{"compound": "Ga4Al2N5As", "space_group": "Cm", "method": "PET-OMAD-S (machine-learned potential)", "bulk elastic modulus [GPa]": 149}
{"compound": "ZnTlN3O6", "space_group": "R3", "method": "SevenNet-l3i5 (machine-learned potential)", "remark": "without LO-TO splitting", "ω_max(Γ) [cm-1]": 1393}
{"compound": "Ag3AlB8", "space_group": "P6/mmm", "system": "on the lattice of Mg3AlB8", "method": "DFT-r2SCAN", "average DOS within approximately ±0.4 eV of the Fermi level [states/eV per atom]": 0.213}
{"compound": "Ti4Mn2Rh4Au2Al3Ga", "space_group": "Fmm2", "system": "+3% uniaxial strain along [010], other dimensions held", "method": "HSEsol", "theoretical electronic band gap [eV]": 0.00}